Calculated properties

Calculations on polar orthorhombic (Pca21) HfO2 with Sc on 3.12% of the cation sites and P on 3.12% of the cation sites (stress-free, one quasi-random Hf30ScPO64 cell, uniform polarization reversal with the polar and spacer layers swapping roles) with r2SCAN+rVV10 yield a mean travel of the anions relative to the cations of 0.520 Å and an effective charge of an anion over its travel of -1.94 e. Calculations on Ge3N4 [P63/m] (β-Si3N4-type structure, in tension along [2-1-10], other stresses relaxed) with r2SCAN meta-GGA yield a strain energy (at 1% tensile strain) of 0.7 meV/atom, a strain energy (at 2.5% tensile strain) of 5.3 meV/atom, a strain energy (at 5% tensile strain) of 21.7 meV/atom, a strain energy (at 7.5% tensile strain) of 49.3 meV/atom, a strain energy (at 10% tensile strain) of 87.5 meV/atom and a strain energy (at 12.5% tensile strain) of 135.2 meV/atom. Calculations on an O atom (bonded to 2 In and 2 Zn; 2.85 Å from the defect) at an O vacancy (charge +2; the missing O was bonded to 3 In and 1 Zn; nearest metals In at 2.3 Å, In at 2.3 Å, In at 2.6 Å, Zn at 2.7 Å and In at 3.3 Å) in a-In-Zn-O (cation ratio In:Zn = 2:1) with r2SCAN meta-GGA (remark: such values missed their lab check; a learned potential made the glass; includes a lasting rearrangement of the glass) yield a quadrupole coupling C_Q of ¹⁷O of -1.97 MHz and a field-gradient asymmetry η of 0.86. Calculations on an isolated Ag adatom at the A-type step (square microfacet) of Au(111) with RPBE (remark: the same calculation in r2SCAN+rVV10 missed its lab check on metal adatoms) yield an adsorption energy at the step's foot, from the free atom (negative if bound) of -2.026 eV. Calculations on In in place of one Si atom in the top plane of the Co/Si-terminated CoSi2(110) surface with rev-vdW-DF2 (remark: this method missed its lab check on pure metals) yield a substitution energy (In taken from gaseous InH3 minus 3/2 H2, Si returned to solid Si) of -1.86 eV and a segregation energy (from the like site 3.8 Å deep, negative if this site is favored) of -1.65 eV. With optB86b-vdW on r2SCAN geometries, we obtain for migration of the iridium interstitial in cubic niobium metal [Im-3m] (remark: not checked against measurements; activation energies built on it missed their lab check) a migration barrier (in all three dimensions) of 0.07 eV. Calculations on a Si DB (Si_3 back-bonded) near SiO2/Si0.75Ge0.25(001), with Si0.75Ge0.25 strained to Si (0.8 Å into the Si0.75Ge0.25 from interface 2, total charge 0, reaction: Si• + HCl → Si-Cl + H) with RPBE (remark: one path at one site in one model; not checked against measurements) yield a reaction energy from separated reactants to separated products of 1.78 eV. With CCSD(T) with measured sublimation enthalpies, we obtain for the gas–solid reaction Pt(CH3)2(CO)2(g) + HCHO(g) -> Pt(s) + 3 CO(g) + 2 CH4(g) a reaction enthalpy at 298 K of -1.45 eV. With LAK on r2SCAN geometries, we obtain for an O atom (bonded to 3 Ga; 2.49 Å from the defect) at an O vacancy (charge +2; the missing O was bonded to 2 Ga and 1 Zn; nearest metals Ga at 1.8 Å, Zn at 2.3 Å, Ga at 2.4 Å, Ga at 3.1 Å and Ga at 3.1 Å) in a-Ga-Zn-O (cation ratio Ga:Zn = 2:1) (remark: such values missed their lab check; a learned potential made the glass) a quadrupole coupling C_Q of ¹⁷O of 4.28 MHz. Calculations on an O atom (bonded to 3 In; 3.17 Å from the defect) at interstitial H (charge -1; as a hydroxyl; nearest metals In at 2.6 Å, In at 2.7 Å, In at 2.7 Å, In at 2.9 Å and In at 2.9 Å) in amorphous In2O3 with r2SCAN meta-GGA (remark: not checked against measurements; a learned potential made the glass; metals trap two of the electrons, and in HSE06 such forms are almost never as stable as charge +1; includes a lasting rearrangement of the glass; without the cell's charged background, about 0.2 eV higher per unit of positive charge; with the core hole its sign may differ) yield an initial-state O 1s binding-energy shift (relative to its element's mean in the defect-free film) of -0.47 eV and an initial-state O 1s binding-energy shift (relative to the same atom without the defect) of -0.20 eV. Calculations on the aqueous conversion of [CeO(C2H5NO2)(H2O)5]²⁺ (pentagonal bipyramidal, singlet, ligand bound by 1 carboxyl O, protonated at amine N) to [Ce(C2H5NO2)(OH)2(H2O)4]²⁺ (dodecahedral, singlet, ligand bound by 2 carboxyl O, protonated at amine N) (balanced by liquid water; ligand, in any protonation state: glycinate) with PBE0-D3(BJ)/SMD//B3LYP-D4 with no outer waters (remark: not checked against measurements) yield a standard Gibbs energy change at 25 °C of 12.0 kJ/mol. Calculations on randomly placed F atoms on C sites in WC [P-6m2] (11.8 per 100 lattice sites, or 24% of the C sites) with LDA on PBEsol geometries (remark: many defects may have changed form on relaxing) yield a density of states at the Fermi level of 0.31 states/(eV atom). Calculations on a copper dopant on a magnesium site in tetragonal ZnMgSe2 [P-4m2] (chemically ordered alloy) with r2SCAN+rVV10 with HSE06 band edges (remark: this method missed its lab check on levels) yield a zero phonon line (electron capture at charge 0) of 1.73 eV, a relaxation energy (electron capture at charge 0) of 0.24 eV, a mean phonon energy (electron capture at charge 0) of 27 meV, a lower bound on the Huang Rhys factor (electron capture at charge 0) of 8.6, a classical barrier to nonradiative capture (electron capture at charge 0) of 2.35 eV and an emission width at 300 K (electron capture at charge 0) of 0.27 eV. With PBEsol on r2SCAN geometries, we obtain for P on Ru's site in amorphous Ru72B28 (mean over sites) (remark: the same calculation in r2SCAN missed its lab check; a learned potential made the glass; some hops differ from the host atom's; some hops end in hardly any well; only 2 sites gave a value; sites were chosen for an easy hop of the host's atom) an activation energy of the vacancy hop relative to Ru's own (barrier difference less binding) of 0.19 eV. Calculations on gaseous YCp(SiH3) (name: (cyclopentadienyl)(silyl)yttrium) with ωB97M-V//ωB97X-D3(BJ) (remark: not checked against measurements) yield an adiabatic ionization energy of 5.44 eV. Calculations on Os on Sn's site in rutile SnO2 [P42/mnm] (net spin 1 μB at charge +3 and 0 μB at charge +2) with HSE06 hybrid DFT (remark: such energies were too low in their lab check) yield a vertical emission energy if radiative (electron capture at charge +3) of 1.99 eV and a vertical photoionization energy (hole release from charge +3) of 0.87 eV.